Computed values

* (112̄0) PbAl₂HfO₆ surface (space group P3̄m1, #164), 3.5 Å slab: DFT (PBE) calculated band gap 2.7 eV
* ordered MgSn₀.₅Si₀.₅N₂ (space group I4̄, #82): HSE06@PBE calculated band gap 3.2 eV